We ran r2SCAN+rVV10 on CdHg2Te3(110) surface [#9] (top layer Hg, then Te, Hg, Te and Cd and, on the other side, top layer Te, then Hg, Te, Hg, Te and Cd) and found that its mean surface energy is 0.37 J/m² and its mean tensile surface stress averaged over directions is 0.1 N/m.

When the (101) surface of gamma''-NbNi3 [I4/mmm] (ending in Ni over Ni and Nb and, on the other side, ending in Ni over Nb) is calculated with DFT-r2SCAN, the mean surface energy is 2.97 J/m² and the mean tensile surface stress averaged over directions is 2.2 N/m.

When In3Ru(001) surface [#136] (top layer RuIn, then In and, on the other side, top layer In, then In) is calculated with DFT-r2SCAN, the mean surface energy is 1.29 J/m² and the mean tensile surface stress averaged over directions is 0.8 N/m.

We ran DFT-r2SCAN on RhMoNb2(101) surface [#123] (top layer Mo, then Nb and, on the other side, top layer Nb, then Rh) and found that its mean surface energy is 2.59 J/m² and its mean tensile surface stress averaged over directions is 2.6 N/m.

When the (100) surface of wurtz-stannite AgCd2GaSe4 [Pmn21] (ending in AgGaSe2 over Se and, on the other side, ending in Se over 2 Cd) is calculated with r2SCAN+rVV10, the mean surface energy is 0.44 J/m² and the mean tensile surface stress averaged over directions is 0.4 N/m.

We ran DFT-r2SCAN on Co4Mn3Si(101) surface [#139] (top layer Co, then Si and, on the other side, top layer Mn, then Co, Mn, Co and Mn) and found that its mean surface energy is 2.68 J/m² and its mean tensile surface stress averaged over directions is 0.1 N/m.

When filled skutterudite Ru4BaSb12(100) surface (top layer BaSb4, then 4 Sb and, on the other side, top layer 4 Sb, then 4 Ru) is calculated with DFT-r2SCAN, the mean surface energy is 0.87 J/m² and the mean tensile surface stress averaged over directions is 0.0 N/m.

We ran DFT-r2SCAN on Au5Ca(110) surface [#216] (top layer 2 Au, then CaAu3 and, on the other side, top layer CaAu3, then 2 Au) and found that its mean surface energy is 0.85 J/m² and its mean tensile surface stress averaged over directions is 1.0 N/m.

When ordered HgGe0.5Si0.5As2(001) surface [#82] (top layer 2 As, then HgSi and, on the other side, top layer HgGe, then 2 As) is calculated with r2SCAN+rVV10, the mean surface energy is 0.80 J/m² and the mean tensile surface stress averaged over directions is 1.0 N/m.

We ran DFT-r2SCAN on a (110)-oriented surface of elemental chromium (Cr) [#223] (top layer Cr, then Cr) and found that its mean surface energy is 3.84 J/m² and its mean tensile surface stress averaged over directions is 2.2 N/m. Experiment gives Cr (phase not stated) a mean surface energy of 2.3 J/m² (at melting point).

We ran r2SCAN+U on double perovskite MoCoBa2O6(100) surface (top layer O, then 2 Ba and, on the other side, top layer CoMoO4, then O) and found that its mean surface energy is 1.14 J/m², its filled surface states above valence top is 0.69 eV and its mean tensile surface stress averaged over directions is 2.0 N/m.

When La3Te4(110) surface [#220] (top layer a half layer of La, then Te) is calculated with r2SCAN+rVV10, the mean surface energy is 0.76 J/m² and the mean tensile surface stress averaged over directions is 0.0 N/m.

When C16H26Cu2N4O12(010) surface [#2] (top layer H (out of H2O), then 2 H (out of 6 H), C, H (out of H2O), H, C, H (out of HO), C and CO2 and, on the other side, top layer H, then O (out of HO), 2 H, HO (out of H2O), 4 H (out of 6 H), C, HO (out of H2O) and H) is calculated with r2SCAN+rVV10, the mean surface energy is 0.16 J/m² and the mean tensile surface stress averaged over directions is 0.1 N/m.

We ran DFT-r2SCAN on the (10-14) surface of Ag2Nb4O11 [R-3c] (ending in 2 O over Nb2O and, on the other side, ending in O over Ag) and found that its mean surface energy is 0.85 J/m² and its mean tensile surface stress averaged over directions is 1.5 N/m.

We ran DFT-r2SCAN on the (11-20) surface of Zr3Pd4 [R-3] (ending in 2 Pd over Zr and, on the other side, ending in Zr over Pd) and found that its mean surface energy is 1.65 J/m² and its mean tensile surface stress averaged over directions is 1.4 N/m.

We ran DFT-r2SCAN on Ga3OsTb(111) surface [#221] (top layer 3 Ga, then Ga and, on the other side, top layer 3 Tb, then 3 Ga) and found that its mean surface energy is 1.55 J/m² and its mean tensile surface stress averaged over directions is 1.7 N/m.

When Pd5SbAs(001) surface [#123] (top layer 2 Pd, then As and, on the other side, top layer PdSb, then 2 Pd) is calculated with DFT-r2SCAN, the mean surface energy is 1.07 J/m² and the mean tensile surface stress averaged over directions is 2.6 N/m.

When the (001) surface of BeSiAsP [Cc] (ending in half a plane of AsP over BeSi) is calculated with DFT-r2SCAN, the mean surface energy is 1.39 J/m², the filled surface states above valence top is 0.18 eV, the empty surface states below conduction bottom is 0.68 eV and the mean tensile surface stress averaged over directions is 1.6 N/m.

We ran DFT-r2SCAN on a (110)-oriented surface of lutetium stannate (Lu2Sn2O7) [#227] (top layer 2 O, then LuSn and, on the other side, top layer LuSnO3, then 2 O) and found that its mean surface energy is 1.63 J/m² and its mean tensile surface stress averaged over directions is 1.8 N/m.

When Mn12Dy(100) surface [#119] (top layer Mn, then Mn and 4 Mn and, on the other side, top layer DyMn4, then Mn) is calculated with DFT-r2SCAN, the mean surface energy is 1.72 J/m² and the mean tensile surface stress averaged over directions is 0.0 N/m.

When the (111) surface of NaAu2 [Fd-3m] (ending in Au over Na and, on the other side, ending in Na over 3 Au) is calculated with DFT-r2SCAN, the mean surface energy is 0.77 J/m² and the mean tensile surface stress averaged over directions is 0.9 N/m.

We ran DFT-r2SCAN on Cu3Y3Sb4(100) surface [#220] (top layer a half layer of YCu, then 2 Sb) and found that its mean surface energy is 1.10 J/m², its filled surface states above valence top is 0.29 eV and its mean tensile surface stress averaged over directions is -0.2 N/m.

We ran DFT-r2SCAN on the (001) surface of Ba2Si5N8 [Pmn21] (ending in Si over Ba and, on the other side, ending in Si over BaN2) and found that its mean surface energy is 2.01 J/m² and its mean tensile surface stress averaged over directions is 0.8 N/m.

We ran DFT-r2SCAN on HgCu2GeTeS3(11-1) surface [#8] (top layer a half layer of Hg, then S) and found that its mean surface energy is 0.39 J/m² and its mean tensile surface stress averaged over directions is -0.6 N/m.